Simulation summary

At the r2SCAN+rVV10 level, a free-standing (001) film of 6 cation layers cut from antipolar orthorhombic (Pbca) HfO2 (indexed on a 10.0 × 5.2 × 5.0 Å cell, at -3% biaxial strain, bare) (remark: not checked against measurements) shows an in-plane stress along the 5.06 Å cell edge in the bulk crystal at the same strain (tensile positive) of -18.52 GPa, an in-plane stress perpendicular to the 5.06 Å cell edge in the bulk crystal at the same strain (tensile positive) of -14.93 GPa, an abs(σxy) of the bulk at equal strain (x ∥ 5.06 Å cell edge, xy = film plane) of 0.00 GPa, a surface stress fxx (x along the 5.06 Å cell edge, tensile > 0) of 3.86 N/m, a surface stress f⊥ (perpendicular to the 5.06 Å cell edge, positive for tension) of 3.77 N/m and an absolute in-plane shear surface stress parallel to the 5.06 Å cell edge of 0.01 N/m.